Computed values

formula & case & functional & remark & ⁷¹Ga quadrupolar coupling constant C_Q [MHz] \\
\hline
InGaZnO₄ in the amorphous phase & Ga atom (bonded to 5 O; to 4 O without the defect; 3.21 Å from the defect) at an O vacancy holding one H (charge -1; as H on metal; the missing O was bonded to 1 In, 1 Ga and 1 Zn; nearest metals In at 1.5 Å, Ga at 1.6 Å, Ga at 2.6 Å, Ga at 3.5 Å and Ga at 3.6 Å) & HSE06 on r2SCAN geometries & such values missed their lab check; a learned potential made the glass; the structure isn't a minimum in HSE06; metals trap two of the electrons, and in HSE06 such forms are almost never as stable as charge +1 & 13.1 \\